Calculated properties

amorphous InGaZnO4, H atom (neighbours Ga at 1.62 Å (which has 5 O), In at 1.81 Å (4 O); nearest O at 2.25 and 2.32 Å) at an O vacancy with one H 3.5 Å away (charge -1; as H on metal; the missing O was bonded to 3 In and 1 Ga; the metals nearest to the vacant site are In at 1.6 Å, In at 1.8 Å, In at 2.2 Å, Zn at 3.5 Å and Ga at 3.6 Å)
functional: DFT (r2SCAN)
remark: such values missed their lab check, which had only other elements; a learned potential made the glass; metals trap two of the electrons, and in HSE06 such forms are almost never as stable as charge +1
²H C_Q: 0.102 MHz
asymmetry parameter η of the electric field gradient tensor: 0.14

amorphous oxide of Ga and Zn in the atomic ratio 5:1, H atom (neighbours Ga at 1.55 Å (which has 3 O); nearest O at 2.48 and 2.59 Å) at an O vacancy holding one H (charge +1; as H on metal; the missing O was bonded to 3 Ga; nearest metals Ga at 1.6 Å, Ga at 2.0 Å, Ga at 3.0 Å, Ga at 3.1 Å and Zn at 3.3 Å)
functional: DFT (r2SCAN)
remark: such values missed their lab check, which had only other elements; a learned potential made the glass; includes a lasting rearrangement of the glass
²H C_Q: 0.075 MHz
asymmetry parameter η of the electric field gradient tensor: 0.17

amorphous In-Ga-Zn-O (In:Ga:Zn = 2:3:1), H atom (neighbours In at 1.72 Å (which has 5 O); nearest O at 2.59 and 2.60 Å) at interstitial H (charge -1; as H on metal; nearest metals In at 1.7 Å, In at 3.0 Å, Ga at 3.1 Å, Ga at 3.3 Å and Ga at 3.6 Å)
functional: LAK on r²SCAN geometries
remark: such values missed their lab check, which had only other elements; a learned potential made the glass; usually not the lowest form at this charge
²H C_Q: 0.063 MHz
asymmetry parameter η of the electric field gradient tensor: 0.08

Ga$_{2}$O$_{3}$ (amorphous), H atom (of a hydroxyl; nearest O at 1.003 and 1.61 Å; its O has Ga at 1.85 Å (which has 5 O), Ga at 2.01 Å (6 O)) at interstitial H (charge -1; as a hydroxyl; nearest metals Ga at 2.4 Å, Ga at 2.5 Å, Ga at 2.7 Å, Ga at 3.3 Å and Ga at 3.3 Å)
functional: DFT (r2SCAN)
remark: such values missed their lab check, which had only other elements; a learned potential made the glass; metals trap two of the electrons; includes a lasting rearrangement of the glass
²H C_Q: 0.180 MHz
asymmetry parameter η of the electric field gradient tensor: 0.13

amorphous In-Ga-Zn oxide (In:Ga:Zn = 2:1:1), H atom (neighbours Ga at 1.55 Å (which has 3 O); nearest O at 2.52 and 2.59 Å) at an O vacancy with one H 2.3 Å away (charge -1; as H on metal; the missing O was bonded to 1 In and 2 Ga; the metals nearest to the vacant site are Ga at 1.7 Å, In at 1.7 Å, Ga at 2.2 Å, Zn at 3.2 Å and In at 3.2 Å)
functional: LAK on r²SCAN geometries
remark: such values missed their lab check, which had only other elements; a learned potential made the glass; it may ionize in a larger cell; metals trap two of the electrons, and in HSE06 such forms are almost never as stable as charge +1
²H C_Q: 0.085 MHz
asymmetry parameter η of the electric field gradient tensor: 0.06

amorphous oxide of In and Zn in the atomic ratio 1:2, H atom (neighbours Zn at 1.65 Å (which has 3 O), In at 2.00 Å (5 O), In at 2.17 Å (4 O); nearest O at 2.61 and 2.86 Å) at an O vacancy holding two H (charge +2; as one H on metal and a hydroxyl; the missing O was bonded to 2 In and 1 Zn; nearest metals Zn at 1.9 Å, In at 2.0 Å, In at 2.0 Å, In at 3.2 Å and Zn at 3.9 Å)
functional: HSE06 on r²SCAN geometries
remark: such values missed their lab check, which had only other elements; a learned potential made the glass
²H C_Q: 0.051 MHz
asymmetry parameter η of the electric field gradient tensor: 0.85

amorphous oxide of In and Ga in the atomic ratio 3:1, H atom (neighbours In at 1.84 Å (which has 5 O), In at 2.06 Å (5 O); nearest O at 2.44 and 2.75 Å) at interstitial H (charge -1; as H on metal; nearest metals In at 1.8 Å, In at 2.1 Å, In at 2.8 Å, In at 2.9 Å and In at 3.5 Å)
functional: HSE06 on r²SCAN geometries
remark: such values missed their lab check, which had only other elements; a learned potential made the glass; usually not the lowest form at this charge
²H C_Q: 0.055 MHz
asymmetry parameter η of the electric field gradient tensor: 0.20

amorphous oxide of In and Ga in the atomic ratio 2:1, H atom (of a hydroxyl; nearest O at 0.985 and 1.74 Å; its O has In at 2.17 Å (which has 6 O), In at 2.29 Å (5 O), In at 2.38 Å (6 O)) at interstitial H (charge -1; as a hydroxyl; nearest metals In at 2.4 Å, Ga at 2.4 Å, In at 2.6 Å, In at 2.6 Å and In at 3.1 Å)
functional: LAK on r²SCAN geometries
remark: such values missed their lab check, which had only other elements; a learned potential made the glass; metals trap two of the electrons, and in HSE06 such forms are almost never as stable as charge +1; includes a lasting rearrangement of the glass
²H C_Q: 0.229 MHz
asymmetry parameter η of the electric field gradient tensor: 0.07